1. Sr5CaSSe3Te2 (space group Cm): SG4 alloy formation enthalpy from the C2/m parent compounds Ca₆SSe₃Te₂ and Sr₆SSe₃Te₂ 14.55 meV/atom